DFT results

interstitial Hf in amorphous WN, atom relaxed after insertion at the largest voids, unweighted mean over sites / RPBE on r²SCAN geometries (remark: the same calculation in r2SCAN missed its lab check; a learned potential made the glass; other atoms move most in some hops; the glass settled further at some sites; some hops don't start from their lowest state; single hops understate the barrier to diffusion) / lowest single-hop migration barrier: 1.46 eV / E$_{sol}$(TS) of the lowest-barrier hop, ref. bulk Hf: -0.23 eV
interstitial W in amorphous Ti$_{35}$Al$_{15}$N$_{50}$, atom relaxed after insertion at the largest voids, unweighted mean over sites / r²SCAN (remark: this method missed its lab check; a learned potential made the glass; other atoms move most in some hops; single hops understate the barrier to diffusion) / lowest single-hop migration barrier: 2.18 eV / E$_{sol}$(TS) of the lowest-barrier hop, ref. bulk W: 4.15 eV
interstitial Mo in amorphous Ru$_{80}$P$_{20}$, atom relaxed after insertion at the largest voids, unweighted mean over sites / PBEsol on r²SCAN geometries (remark: the same calculation in r2SCAN missed its lab check; a learned potential made the glass; single hops understate the barrier to diffusion) / lowest single-hop migration barrier: 1.61 eV
interstitial Cu in amorphous Zr$_{41}$Si$_{11}$N$_{48}$, atom relaxed after insertion at the largest voids, unweighted mean over sites / r²SCAN (remark: this method missed its lab check; a learned potential made the glass; other atoms move most in some hops; single hops understate the barrier to diffusion) / lowest single-hop migration barrier: 0.62 eV / E$_{sol}$(TS) of the lowest-barrier hop, ref. bulk Cu: 1.27 eV